Task: estimate the WC result for the (100) surface of D023-Ga3Zr (10.0 Å thick film).
Answer: density of states within about 0.2 eV of the Fermi level 0.396 states/eV per atom

Experimentally, Tl (phase not stated) has a mean surface energy of 0.562 J/m² (525 to 559 K).
Task: estimate the r2SCAN result for the (0001) surface of α-elemental thallium (13.9 Å thick film) (remark: doubtful: it includes the strain energy of another functional's geometry).
Answer: surface energy 0.38 J/m²

Q: What does PBEsol give for a zirconium substitutional on niobium in N6NbTi5 in P-3m1, no. 164 (site fraction 1/4)?
A: The substitution energy is -1.16 eV.

Task: estimate the r2SCAN result for a selenium substitutional on bromine in K2PdBr4 (dipotassium tetrabromopalladate) in P4/mmm, no. 123 (site fraction 1/16).
Answer: net spin moment of the cell 1 μB and largest spin moment on one atom 0.346 μB

When bulk Sb2Se3 (Pnma) is measured, the smallest direct gap is 1.22 eV.
Task: estimate the r²SCAN+rVV10 result for a sheet of Sb2Se3 (diantimony triselenide) in Pnma, no. 62 (1 layer thick).
Answer: computed smallest direct gap 1.070 eV

Q: What does PBE+D3(BJ) give for LiNaS2 in P3m1, no. 156 (remark: doubtful: it includes the strain energy of another functional's geometry)?
A: The formation energy is -0.98 eV per atom.

Task: estimate the PET-MAD-S 1.6 (machine-learned potential) result for a neutral N interstitial in NbMo2CN2 in P3m1 (24-atom cell, from the pure elements).
Answer: formation energy 3.01 eV

Q: What does PBE give for the (010) surface of GeSiW in Cmcm, no. 63 (12.1 Å thick film)?
A: The density of states within about 0.2 eV of the Fermi level is 0.519 states/eV per atom.

Task: estimate the PBEsol result for the (11-20) surface of AlGaNP in P3m1, no. 156 (5.3 Å thick film).
Answer: mean distance to the nearest neighbour 1.974 Å, distance between the film's outermost nuclei 4.316 Å and shortest distance between two atoms 1.803 Å

Q: What does PBE+D3(BJ) give for a sheet of BiSe4Ta in Cm, no. 8 (number of layers: 2)?
A: The mean distance to the nearest neighbour is 2.628 Å, the height between the outermost atoms is 9.759 Å and the mean spacing of the layers is 6.233 Å.

Task: estimate the PBE result for B2Co3Fe in Fmm2, no. 42.
Answer: volume 8.8 Å³ per atom

Q: What does PBE give for the (001) surface of GeO4Ti in P-421m, no. 113 (17.6 Å thick film) (remark: doubtful: it includes the strain energy of another functional's geometry)?
A: The surface energy is 1.78 J/m².